{"formula": "RhCs3ClF5", "sg": "Cm", "xc": "HSE06", "first-shell ⟨d⟩ at the Cs site [Å]": 2.996}